{"formula": "monoclinic TiSn2Te5Se", "sg": "Cm, monoclinic", "xc": "mBEEF", "density of states within about 0.4 eV of the Fermi level [states/eV per atom]": 0.629}
{"formula": "L21 FeCo2Si", "case": "As at the Fe position, 1 out of 8", "xc": "r2SCAN meta-GGA", "density of states within about 0.4 eV of the Fermi level [states/eV per atom]": 0.406, "spin polarisation near the Fermi level [%]": -28.13, "net spin moment of the cell [μB]": 44.88, "largest spin moment on one atom [μB]": 3.160}
{"formula": "trigonal ordered Sn0.25Si0.25Ge0.5", "sg": "P3m1, trigonal", "case": "Bi at the Sn position (next to 4 Ge), 12.5% Bi-doped", "xc": "rev-vdW-DF2", "density of states within about 0.4 eV of the Fermi level [states/eV per atom]": 0.186}
{"formula": "orthorhombic Ru3IrDy2Si4", "sg": "C222, orthorhombic", "xc": "GGA-PBEsol", "density of states within about 0.4 eV of the Fermi level [states/eV per atom]": 1.248, "spin polarisation near the Fermi level [%]": -63.63, "largest spin moment on one atom [μB]": 4.659}
{"formula": "tetragonal AlPt2Cr", "sg": "P4/mmm, tetragonal", "case": "neutral Al monovacancy, supercell size: 32 atoms", "xc": "r²SCAN+rVV10", "density of states within about 0.4 eV of the Fermi level [states/eV per atom]": 0.513, "spin polarisation near the Fermi level [%]": 43.48, "net spin moment of the cell [μB]": 31.17, "largest spin moment on one atom [μB]": 3.509}
{"formula": "h-W2N3", "case": "P at the N position (3-fold site), 1 out of 24", "xc": "rVV10", "density of states within about 0.4 eV of the Fermi level [states/eV per atom]": 0.371}
{"formula": "monoclinic Ni7CoGe4", "sg": "Pm, monoclinic", "case": "Ag at the Ni position (site 2 of 7), 1 out of 14", "xc": "GGA-PBEsol", "density of states within about 0.4 eV of the Fermi level [states/eV per atom]": 0.520}
{"formula": "Ba3Pt7Pd2", "sg": "C2/m", "case": "neutral Pt vacancy (7-fold site), 36-atom cell", "xc": "GGA-PBEsol", "density of states within about 0.4 eV of the Fermi level [states/eV per atom]": 0.538}
{"formula": "trigonal Bi2IrMg6", "sg": "P31m, trigonal", "xc": "vdW-DF-C09", "density of states within about 0.4 eV of the Fermi level [states/eV per atom]": 0.372}
{"formula": "cubic RuCrTa2", "sg": "Fm-3m, cubic", "xc": "LAK", "density of states within about 0.4 eV of the Fermi level [states/eV per atom]": 0.252}
{"formula": "Fe3PtNi4", "sg": "Cmmm", "xc": "WC", "density of states within about 0.4 eV of the Fermi level [states/eV per atom]": 0.794, "spin polarisation near the Fermi level [%]": -56.27, "largest spin moment on one atom [μB]": 2.923}
{"formula": "La3Cu2BiO8", "sg": "P4mm", "case": "Cr substituting for Cu (site 1 of 2), 1 in 4", "xc": "GGA-PBEsol", "remark": "doubtful: the average over energy may be far from the value at the Fermi level itself, and can even change the other way", "density of states within about 0.4 eV of the Fermi level [states/eV per atom]": 0.180}
{"formula": "trigonal NbTaC", "sg": "P3m1, trigonal", "case": "Sc at the Nb position (site 4 of 5), 20% Sc-doped", "xc": "WC", "density of states within about 0.4 eV of the Fermi level [states/eV per atom]": 0.498}
{"formula": "tetragonal GaPd5P", "sg": "P4/mmm, tetragonal", "case": "Zn at the Ga position, 1 out of 4", "xc": "GGA-PBEsol", "density of states within about 0.4 eV of the Fermi level [states/eV per atom]": 0.224}
{"formula": "orthorhombic GaPtV", "sg": "Cmcm, orthorhombic", "xc": "HSE06 hybrid DFT", "density of states within about 0.4 eV of the Fermi level [states/eV per atom]": 0.275, "largest spin moment on one atom [μB]": 2.162}
{"formula": "tetragonal W4Ta", "sg": "I4/m, tetragonal", "xc": "HSE06 hybrid DFT", "density of states within about 0.4 eV of the Fermi level [states/eV per atom]": 0.306}